Calculations on Al$_2$ZnSc (Ama2) with r²SCAN yield a Fermi-level DOS projected onto Sc 3d orbitals (per eV per Sc atom) of 0.65, a Fermi-level DOS projected onto Zn 3d orbitals (per eV per Zn atom) of 0.015 and a Fermi-level DOS projected onto Al 3p orbitals (per eV per Al atom) of 0.22.